Computed values

Within r²SCAN, the (201) face of PtNiMo₂ in Pmma, No. 51 (NSP calculation) is found to have a surface formation energy of 2.64 J/m².

The (11-20) face of Au₃Tb₃GeSb₃ in R3c, No. 161 was studied in r²SCAN (remark: perhaps lowered by a distortion), where its surface formation energy equals 0.89 J/m².

The (101) face of Sn₄ZrAl₂O₁₃ in P2/m, No. 10 was studied in r²SCAN, where its surface formation energy equals 1.50 J/m².

The (210) face of zinc-blende CuBr was studied in r²SCAN+rVV10, where its surface formation energy equals 0.27 J/m².

Within r²SCAN, the (021) face of MoScO₃ in Pnma, No. 62 is found to have a surface formation energy of 1.68 J/m².

Within r²SCAN, the (11-20) face of corundum-type In₂O₃ in R-3c, No. 167 is found to have a surface formation energy of 1.52 J/m².

The (001) face of Mo₁₆RuMg₇O₅₆ in P1, No. 1 was studied in r²SCAN, where its surface formation energy equals 0.22 J/m².

Within r²SCAN, the (110) face of FeMgGe₂ in Pbam, No. 55 is found to have a surface formation energy of 0.72 J/m².